Calculations on LuAlO3 (space group R3c) with LDA yield an average electron effective mass of 0.38 m₀.

With r²SCAN, we obtain for ordered In₀.₂₅Ga₀.₂₅Al₀.₅N (space group Pm) an average electron effective mass of 0.25 m₀.